zinc-blende SiGe (F-43m), +0.5% biaxial strain in the (111) plane
functional: DFT (r2SCAN)
lattice constant a: 5.559 Å
density: 3.894 g/cm³
mean distance to the nearest neighbour: 2.401 Å
shortest distance from Ge to its first shell of neighbours: 2.401 Å
longest distance from Ge to its first shell of neighbours: 2.409 Å
strain normal to the (111) plane: -0.170 %